Calculated properties

1. La3MoO6 [R-3], neutral O vacancy (next to 1 Mo), 40-atom cell: r²SCAN (remark: not the ground state) total magnetic moment per cell 12 Bohr magnetons, highest spin magnetic moment among all atomic sites 2.009 Bohr magnetons
2. L12 Pd3Sn [Pm-3m], Mo substituting for Pd, 1 in 24: r²SCAN (remark: doubtful: the moment doesn't fit the electron count, so bands are partly filled on this k-mesh) total magnetic moment per cell 3.038 Bohr magnetons, highest spin magnetic moment among all atomic sites 1.988 Bohr magnetons
3. rhombohedral InGa4Al2As7 [R3m], neutral Ga vacancy (V_Ga) (site 3 of 4), calculated in a cell of 42 atoms: MS-PBEl (remark: doubtful) total magnetic moment per cell 0.250 Bohr magnetons, highest spin magnetic moment among all atomic sites 0.044 Bohr magnetons
4. quartz-type germanium(IV) oxide, W-on-Ge substitution (W_Ge), 1/9 substitution: DFT-LDA total magnetic moment per cell 1.926 Bohr magnetons, highest spin magnetic moment among all atomic sites 1.336 Bohr magnetons
5. rhombohedral RbIrTe2 [R-3m], Ru-on-Ir substitution (Ru_Ir), 1/7 substitution: SOGGA (remark: doubtful) total magnetic moment per cell 0.089 Bohr magnetons, highest spin magnetic moment among all atomic sites 0.027 Bohr magnetons
6. wurtzite-derived Mg2PN3, Sb-on-Mg substitution (Sb_Mg), 1/16 substitution: GGA-PBEsol total magnetic moment per cell 1 Bohr magnetons, highest spin magnetic moment among all atomic sites 0.180 Bohr magnetons
7. Ba3Sc2Cu2O5S2 [I4/mmm], Cd substituting for Cu, 1 in 4: GGA-PBEsol (remark: doubtful: the moment doesn't fit the electron count, so bands are partly filled on this k-mesh) total magnetic moment per cell 0.749 Bohr magnetons, highest spin magnetic moment among all atomic sites 0.138 Bohr magnetons
8. double perovskite Ba2ZnReO6, Sr-on-Ba substitution (Sr_Ba), 1/8 substitution: r²SCAN total magnetic moment per cell 4 Bohr magnetons, highest spin magnetic moment among all atomic sites 0.558 Bohr magnetons
9. Sn5S8Se2 [P-3m1], As substituting for S (site 3 of 4), 1 in 24: rVV10 (remark: doubtful) total magnetic moment per cell 0.196 Bohr magnetons, highest spin magnetic moment among all atomic sites 0.049 Bohr magnetons
10. wurtzite magnesium selenide, Sb-on-Se substitution (Sb_Se), 1/24 substitution: GGA-PBEsol total magnetic moment per cell 1 Bohr magnetons, highest spin magnetic moment among all atomic sites 0.320 Bohr magnetons
11. monoclinic Mg5CuO6 [C2/m], Fe-on-Cu substitution (Fe_Cu), 1/4 substitution: GGA-PBEsol total magnetic moment per cell 7 Bohr magnetons, highest spin magnetic moment among all atomic sites 3.829 Bohr magnetons
12. PoO2 [Fm-3m], Bi substituting for Po, 1 in 16: PBEsol+D3(BJ) (remark: doubtful: the moment doesn't fit the electron count, so bands are partly filled on this k-mesh) total magnetic moment per cell 0.558 Bohr magnetons, highest spin magnetic moment among all atomic sites 0.098 Bohr magnetons
13. Sc4CoNi3 [P4/mmm], Fe substituting for Ni (site 2 of 2), 1 in 12: GGA-PBEsol (remark: doubtful) total magnetic moment per cell 0.967 Bohr magnetons
14. FeCr2O4 [Cmcm], neutral Cr vacancy, 42-atom cell: r²SCAN (remark: doubtful: the moment doesn't fit the electron count, so bands are partly filled on this k-mesh) total magnetic moment per cell 3.248 Bohr magnetons, highest spin magnetic moment among all atomic sites 3.769 Bohr magnetons
15. triclinic Ni6V6O19Cl2 [P1], middle one of the dopant pairs: r²SCAN (remark: doubtful) total magnetic moment per cell 12 Bohr magnetons, highest spin magnetic moment among all atomic sites 1.680 Bohr magnetons
16. monoclinic MgCdZnSe3 [Cm], Cu-on-Zn substitution (Cu_Zn), 1/6 substitution: GGA-PBEsol (remark: doubtful: the moment doesn't fit the electron count, so bands are partly filled on this k-mesh) total magnetic moment per cell 0.834 Bohr magnetons, highest spin magnetic moment among all atomic sites 0.252 Bohr magnetons